{"formula": "uncovered TiN(100) compared with amorphous SiO2 having an OH density of 4.1 nm⁻²", "case": "initial uptake of tricarbonyl(trimethylenemethane)ruthenium after the inhibitor pivalic acid (100 Pa; a layer with a one-molecule gap in each cell wherever it stays), p_precursor = 10 Pa", "xc": "transition-state theory on rev-vdW-DF2//r2SCAN+rVV10 (no better than guessing on published processes)", "remark": "this method missed its lab check on sticking probabilities; first steps on ideal surfaces, not a film's selectivity; one patch of a glass that a learned potential made; the limits are for a further step that takes 1 s or no time; the reference surface relaxed to a lower form; the slab has a lower form; this approach missed its lab check on selectivity; uptake on SiO2 may be too high; uptake on TiN(100) is rough", "lower limit of log10(uptake rate on TiN(100) / uptake rate on SiO2) at 150 °C": -26.7, "upper limit of the common logarithm of the ratio of the uptake rate on the (100) surface of TiN to that on SiO2 at 150 °C": -17.8}